tetragonal MoNbW (space group I4mm), (100) slab, slab thickness = 11.1 Å
functional: r²SCAN
density of states within about 0.2 eV of the Fermi energy: 0.833 states/eV per atom

trigonal Rh2Sc3 (space group P-3m1), (0001) slab, slab thickness = 11.0 Å
functional: r²SCAN
remark: doubtful
density of states within about 0.2 eV of the Fermi energy: 0.790 states/eV per atom

cubic NbRu2Zr (space group Fm-3m), (110) slab, slab thickness = 4.5 Å
functional: GGA-PBEsol
density of states within about 0.2 eV of the Fermi energy: 0.885 states/eV per atom

hexagonal MoP4Ta2W (space group P-6m2)
functional: r2SCAN+rVV10
density of states within about 0.2 eV of the Fermi energy: 0.439 states/eV per atom

Sc3SeS2 (space group Immm), (001) surface, 11.1 Å film
functional: r²SCAN
density of states within about 0.2 eV of the Fermi energy: 0.556 states/eV per atom

orthorhombic Co2LaZn5 (space group Immm), (010) slab, slab thickness = 7.2 Å
functional: BEEF-vdW
remark: doubtful
density of states within about 0.2 eV of the Fermi energy: 0.594 states/eV per atom

Fe5GaAl4 (space group P4/mmm), (110) surface, 4.0 Å film
functional: HSE
density of states within about 0.2 eV of the Fermi energy: 0.182 states/eV per atom
spin polarization near the Fermi level: 48.88 %
max. atomic spin moment m_s: 3.015 Bohr magnetons

monoclinic Si4Sr5 (space group C2/m)
functional: DFT-LDA
density of states within about 0.2 eV of the Fermi energy: 0.421 states/eV per atom

tetragonal CrV7 (space group I4/mmm)
functional: GGA-PBEsol
density of states within about 0.2 eV of the Fermi energy: 1.566 states/eV per atom

tetragonal HfInNb (space group I4mm), (110) slab, slab thickness = 7.5 Å
functional: HSE
density of states within about 0.2 eV of the Fermi energy: 1.008 states/eV per atom

Mg2YAu2 (space group I4/mmm), (100) surface, 8.1 Å film
functional: HSE
remark: doubtful
density of states within about 0.2 eV of the Fermi energy: 0.413 states/eV per atom

orthorhombic BaGe2Ru2 (space group Fddd), (100) slab, slab thickness = 6.3 Å
functional: r2SCAN+SOC
density of states within about 0.2 eV of the Fermi energy: 0.685 states/eV per atom

AuGa2InLa, (100) thin film, thickness ≈ 9 Å, indexed as {100} in the underlying tetragonal cell
functional: r²SCAN
density of states within about 0.2 eV of the Fermi energy: 0.585 states/eV per atom

orthorhombic MnNiGe (space group Pnma), (010) surface, 7.3 Å film
functional: HSE
remark: doubtful
density of states within about 0.2 eV of the Fermi energy: 0.363 states/eV per atom

ScZrSi (space group P4/nmm), (100) surface, 4.0 Å film
functional: HSE
density of states within about 0.2 eV of the Fermi energy: 1.266 states/eV per atom

tetragonal Al5Co4V (space group P4/mmm), (110) slab, slab thickness = 7.9 Å
functional: GGA-PBEsol
density of states within about 0.2 eV of the Fermi energy: 0.704 states/eV per atom

tetragonal MgNi4Sc5 (space group P4/mmm)
functional: GGA-PBEsol
density of states within about 0.2 eV of the Fermi energy: 0.745 states/eV per atom
shear modulus (VRH average): 42.46 GPa
VRH-averaged elastic modulus E: 109.6 GPa
elastic tensor component C11: 163.0 GPa
elastic tensor component C12: 52.84 GPa
elastic tensor component C13: 66.07 GPa

tetragonal IrPtRh2 (space group P4/mmm), (110) slab, slab thickness = 9.6 Å
functional: HSE
density of states within about 0.2 eV of the Fermi energy: 0.915 states/eV per atom

tetragonal Mo5TaW4 (space group P4/mmm), (101) slab, slab thickness = 12.4 Å
functional: SG4
remark: doubtful
density of states within about 0.2 eV of the Fermi energy: 0.694 states/eV per atom

InPd4Sb3, (010) thin film, ≈11-Å-thick layer with the outermost Sb substituted by P, indices in the ordered crystal's lattice basis
functional: r²SCAN
density of states within about 0.2 eV of the Fermi energy: 0.410 states/eV per atom

tetragonal CaPd5Sc4 (space group P4/mmm), (110) slab, slab thickness = 4.7 Å
functional: r2SCAN+D3(BJ)-ATM
density of states within about 0.2 eV of the Fermi energy: 0.658 states/eV per atom

hexagonal Bi2GaHf6 (space group P-62m), (10-10) slab, slab thickness = 13.1 Å
functional: HSE12s
density of states within about 0.2 eV of the Fermi energy: 0.693 states/eV per atom

tetragonal Ag5Zr (space group P4/mmm), (110) slab, slab thickness = 8.3 Å
functional: r2SCAN+SOC
density of states within about 0.2 eV of the Fermi energy: 0.573 states/eV per atom

Y2CuAs2 (space group P63/mmc), (11-20) surface, 6.1 Å film
functional: HSE
density of states within about 0.2 eV of the Fermi energy: 0.373 states/eV per atom

orthorhombic Al2CoHf (space group Cmcm), (001) slab, slab thickness = 6.6 Å
functional: HISS
density of states within about 0.2 eV of the Fermi energy: 0.454 states/eV per atom

tetragonal Ag4CuZn5 (space group P4/mmm)
functional: r2SCAN+SOC
density of states within about 0.2 eV of the Fermi energy: 0.245 states/eV per atom

cubic AlMnRh2 (space group Fm-3m), (110) slab, slab thickness = 4.2 Å
functional: HISS
density of states within about 0.2 eV of the Fermi energy: 0.283 states/eV per atom
max. atomic spin moment m_s: 4.453 Bohr magnetons

rhombohedral SeSiY2 (space group R-3m)
functional: r2SCAN+rVV10
density of states within about 0.2 eV of the Fermi energy: 0.180 states/eV per atom
⟨v_F⟩: 5.131 10⁵ m/s

tetragonal Ga6La (space group P4/nbm), (101) slab, slab thickness = 7.1 Å
functional: GGA-PBEsol
density of states within about 0.2 eV of the Fermi energy: 0.454 states/eV per atom

orthorhombic AuIn4PdSr2 (space group Amm2)
functional: r²SCAN
density of states within about 0.2 eV of the Fermi energy: 0.382 states/eV per atom

Y2ZnAl (space group Fm-3m)
functional: r2SCAN+D3(BJ)-ATM+SOC
density of states within about 0.2 eV of the Fermi energy: 0.547 states/eV per atom
⟨v_F⟩: 4.208 10⁵ m/s

Ti5Mo3 (space group P4/mmm), (110) surface, 6.7 Å film
functional: GGA-PBEsol
density of states within about 0.2 eV of the Fermi energy: 1.620 states/eV per atom